First-principles data

CCSD(T) with measured sublimation enthalpies predicts that the reaction W(C6H6)2(g) + 15 O3(g) → W(s) + C6H6(g) + 6 CO2(g) + 15 O2(g) + 3 H2O(g) has an enthalpy of reaction at 298 K of -58.36 eV.

CCSD(T) with measured sublimation enthalpies gives the reaction NiCp2(g) + 25/2 O2(g) → Ni(s) + 10 CO2(g) + 5 H2O(g) an enthalpy of reaction at 298 K of -55.95 eV.

CCSD(T) with measured sublimation enthalpies gives the reaction Rh(acac)(cod)(g) + 21/2 O3(g) → Rh(s) + 11 CO2(g) + 2 CO(g) + 19/2 H2O(g) (acac: acetylacetonate, cod: 1,5-cyclooctadiene) an enthalpy of reaction at 298 K of -84.27 eV.

ωB97M-V with measured sublimation enthalpies gives the reaction Ir(cod)Cp(g) + 33/2 O2(g) → Ir(s) + 13 CO2(g) + 3/2 H2(g) + 7 H2O(g) (cod: 1,5-cyclooctadiene) (remark: this method missed its lab check) an enthalpy of reaction at 298 K of -71.11 eV.

ωB97M(2) with measured sublimation enthalpies and rev-vdW-DF2's formation energy of the solid predicts that the reaction 2 Al(CH3CH(CH2)CH3)3(g) + Cu(acac)2(g) → CuAl2(s) + 3/2 CH3CHCHC(CH3)O(g) + 6 CH3C(CH2)CH3(g) + 5/2 CO(g) + 4 H2(g) (acac: acetylacetonate) (remark: the same calculation in ωB97M-V missed its lab check) has an enthalpy of reaction at 298 K of 5.54 eV.

CCSD(T) with measured sublimation enthalpies and rev-vdW-DF2's formation energy of the solid gives the reaction 1/2 [ScCl3]2(g) + 4 SiH3N(CH3)2(g) → ScSi(s) + 4 CH3NCH2(g) + 3 SiH3Cl(g) + 7/2 H2(g) an enthalpy of reaction at 298 K of 6.61 eV.

CCSD(T) with measured sublimation enthalpies gives the reaction Cu(hfac)(vtms)(g) + 1/2 HCOOH(g) → Cu(s) + Hhfac(g) + vtms(g) + 1/2 CO2(g) (Hhfac: hexafluoroacetylacetone (enol), hfac: hexafluoroacetylacetonate, vtms: vinyltrimethylsilane, SiC5H12) an enthalpy of reaction at 298 K of 0.36 eV.

ωB97M-V with measured sublimation enthalpies and rev-vdW-DF2's formation energy of the solid gives the reaction CoCp2(g) + 2/3 Si3H8(g) → CoSi2(s) + 5 C2H2(g) + 8/3 H2(g) (remark: this method missed its lab check) an enthalpy of reaction at 298 K of 6.81 eV.